DFT results

When non-crystalline ZnO-In2O3 (molar ratio 77.3:22.7) is calculated with r²SCAN+rVV10 (remark: a learned potential made the glass), the density is 6.089 g/cm^3, the Young modulus is 97.641 GPa, the mean cation coordination number is 4.576, the mean bond length is 2.054 Å and the formation energy per atom (E_form) is -1.619 eV per atom.